NbRbCsI6 (space group C2) by HSE06 → theoretical bandgap energy 1.28 eV